Computed values

compound; symmetry; method; bulk modulus [GPa]
K5AuO2Te; #123; HSE03+SOC; 24